Within PBE+D3(BJ), an isolated sheet of rhombohedral ScNbPS$_{2}$ (R3m) (2L) (remark: doubtful) is found to have an electron work function of 6.31 eV.
A neutral C vacancy (next to 1 Mo, 2 Ta and 3 V) in V2TaMoC4 (C2/m) (32-atom cell) was studied in PBEsol, where its average outward displacement of the defect's nearest neighbors equals 0.107 Å and its largest host-atom relaxation distance equals 0.182 Å.
The Hf$_{\mathrm{Ta}}$ defect in orthorhombic TaWN$_{2}$ (Pmm2) (1 of 8 replaced) was studied in PBEsol, where its a equals 2.861 Å, its b-axis length equals 2.897 Å, its c lattice constant equals 5.009 Å, its average distance from the dopant site to its 6 nearest neighbors equals 2.232 Å and its relative change in mean atomic volume equals 0.468 %.
In substituting for Sn in SnGeSe4 (I-4) (1 in 5) was studied in PBE, where its total magnetization of the cell equals 0.925 μ_B and its largest single-site spin moment (m$_{max}$) equals 0.074 μ_B.
Within LDA, the neutral V$_{\mathrm{As}}$ defect in CuAu-I GaAlAs$_{2}$ (relative to the pure elements, supercell of 32 atoms) (remark: doubtful: it includes the strain energy of another functional's geometry) is found to have an energy of formation of 4.06 eV.
The Cl$_{\mathrm{Se}}$ defect (site 1 of 3) in trigonal Hf$_{2}$Se$_{3}$Te (P3m1) (1 of 12 replaced) was studied in PET-MAD-S 1.6 (machine-learned potential) (remark: doubtful: it includes the strain energy of another functional's geometry), where its substitutional energy equals -0.86 eV.
Within PBE, the (11$\bar{2}$0) surface of O3-type NaCrS$_{2}$ (R$\bar{3}$m) (film 7.1 angstroms in thickness) is found to have an ionization energy of 3.93 eV.
Within rev-vdW-DF2, an isolated sheet of rhombohedral SrPbPI (R3m) (layer number N = 1) is found to have an energy of cleavage of 0.44 J m-2.
Within PBE, the (1 1 0) surface of zinc blende InBi (film 12.1 angstroms in thickness) is found to have a surface energy per unit area of 0.26 J m-2.
As substituting for Te (next to 3 Bi and 3 S) in BiSbSTe2 (R3m) (under +1% of biaxial strain in the (0001) plane, 1 in 14) was studied in PBE+D3(BJ) (remark: doubtful: the k-mesh, or the interpolation on it, may be too coarse), where its c lattice constant equals 28.60 Å, its average distance from the dopant site to its 6 nearest neighbors equals 3.092 Å and its relative change in mean atomic volume equals -0.927 %.
The (0 0 1) surface of reidite (ZrSiO$_{4}$) (film 5.3 angstroms in thickness) was studied in LDA (remark: doubtful: it includes the strain energy of another functional's geometry), where its surface energy per unit area equals 1.36 J m-2.
Within RPBE, the (0 0 1) surface of rock salt PbSe (film 15.2 angstroms in thickness) is found to have an ionization energy of 4.25 eV.
Within rev-vdW-DF2, hexagonal BN (P$\bar{6}$m2) is found to have a CBM effective mass of 0.84 mₑ.
Within PBEsol, the neutral V$_{\mathrm{Zn}}$ defect in rhombohedral CdZnSn$_{2}$O$_{6}$ (R3) (40-atom simulation cell) is found to have an average outward displacement of the defect's nearest neighbors of 0.116 Å and a largest host-atom relaxation distance of 0.151 Å.
Within PBEsol, cubic Ni$_{2}$AuSn (Fm$\bar{3}$m) (remark: without LO-TO splitting) is found to have a maximum zone-center phonon frequency (no LO-TO splitting) of 200 cm-1.
Hf2ZrSe6 (P-3m1) was studied in optB88-vdW, where its calculated ε(lowest unoccupied) − ε(highest occupied) equals 0.195 eV.